Computed values

[HSE06 ΔSCF on r²SCAN+rVV10 geometries] am-InGaZnO₄ with a surface OH concentration of 6.9 per nm², Cl atom (bonded to Ta, and to Zn of the surface) of intact adsorbed TaCl5, coverage 0.86 × 10¹⁴ cm⁻² (remark: its lab check passed, but had no case like this; one small patch, and a learned potential made the glass; the surface is metastable, as it has a lower form; at best metastable, as a reacted form is lower; a bond of the surface opens): Cl 2p3/2 core ionization energy (relative to the vacuum level of the surface with no adsorbate, calibrated using one experimental peak) = 203.75 eV
[CCSD(T)//ωB97X-D3(BJ)] the gas-phase dissociative ionization e⁻ + MoCl2 → MoCl + Cl⁺ + 2 e⁻ (remark: not checked against measurements): thermochemical threshold at 0 K = 16.82 eV
[rev-vdW-DF2 on r²SCAN+rVV10 geometries] Al₂SiO₅ in the amorphous state, reaction Al-O + H2O → Al-OH + H-O of one molecule with one Al-O bond, for a single typical 1.87 Å bond, target Al 5-fold coordinated by O, leaving O 4-fold by Al at 84°, 123° and 138° to the bond (remark: barely checked against measurements; a learned potential made the glass; probably about 0.2 eV too low, to judge by coupled cluster on molecules; the search is unsure in glasses with a metal; the highest of 2 saddles): ΔE‡ (relative to the separated gas molecule and glass) = 1.82 eV
[r²SCAN+rVV10] amorphous Si3N4 with 4.3 NH2 and 4.3 NH per nm², 1,3-dimethylimidazol-2-ylidene adsorbed, 1.16 nm² cell (remark: one patch of a glass that a learned potential made; the slab has a lower form): shortest distance from the molecule's C to the surface's H = 2.24 Å, net charge of the adsorbed molecule by Bader charge analysis = 0.03 e
[ωB97M-V//ωB97X-D3(BJ)] gaseous IrCp(PF3), name: (cyclopentadienyl)(trifluorophosphine)iridium (remark: a ground state's spin is unsure): lowest-energy spin multiplicity = 3
[r²SCAN] non-crystalline In–Ga–Zn oxide with [In]:[Ga]:[Zn] = 2:2:1, O atom (bonded to 1 In, 1 Ga and 1 Zn; 3.31 Å from the defect) at interstitial H (charge -1; as a hydroxyl; nearest metals Ga at 2.4 Å, Zn at 2.4 Å, Ga at 2.6 Å, In at 2.8 Å and Zn at 2.9 Å) (remark: not checked against measurements; a learned potential made the glass; it may ionize in a larger cell; metals trap two of the electrons, and in HSE06 such forms are almost never as stable as charge +1; without the cell's charged background, about 0.2 eV higher per unit of positive charge; with the core hole its sign may differ): initial-state ΔBE(O 1s) vs. the O mean in the defect-free film = 0.16 eV, initial-state ΔBE(O 1s) vs. the same atom without the defect = 0.18 eV
[r²SCAN+rVV10] wurtzite GaN with 8.33% Mg and 8.33% Zr on the cation sublattice, (0001) growth plane, -2% biaxial strain, disorder represented by a single quasi-random Ga₄₀Mg₄Zr₄N₄₈ supercell (remark: the same calculation in HSE06 missed its lab check): calculated band gap (counting any defect levels) = 2.32 eV
[RPA@PBEsol//r²SCAN+rVV10] H₂O/In₀.₅Ga₀.₅As(110), clean surface, molecular adsorption, coverage 0.69 nm⁻² (remark: this method missed its lab check; the alloy is an ordered stand-in): Ead (negative values indicate attraction to the surface) = -0.72 eV
[optB88-vdW//rev-vdW-DF2] CH₃C(CH)O* → CH₃CO* + CH* on Ir(111) (remark: not checked against measurements): energy of reaction with all species adsorbed separately = -0.45 eV
[ωB97M-V//PBE0-D3(BJ)] gas-phase reaction ZrF4(thf) → ZrF4 + THF, thf: tetrahydrofuran (remark: not checked against measurements): bond dissociation enthalpy at 298 K = 94.3 kJ mol⁻¹, reaction Gibbs energy, ΔrG, at T = 298 K and p = 1 bar = 52 kJ mol⁻¹, reaction Gibbs energy, ΔrG, at T = 500 K and p = 1 bar = 21 kJ mol⁻¹, reaction Gibbs energy, ΔrG, at T = 700 K and p = 1 bar = -9 kJ mol⁻¹
[vdW-DF2] NH(ads) on clean Ru(0001), molecular adsorption, coverage 0.99 nm⁻²: shortest N(adsorbate)-Ru(surface) bond length = 2.06 Å
[a collision-limit estimate on ωB97M(2)//PBE0-D3(BJ)] gas-phase reaction MoO2(Me-amd)2 → MoO2(Me-amd) + Me-amd, Me-amd: N,N'-dimethylacetamidinato (remark: not checked against measurements): log10 of an upper bound on the high-pressure rate constant in s⁻¹ at 200 °C = -12.1, log10 of an upper bound on the high-pressure rate constant in s⁻¹ at 300 °C = -6.3, log10 of an upper bound on the high-pressure rate constant in s⁻¹ at 400 °C = -2.3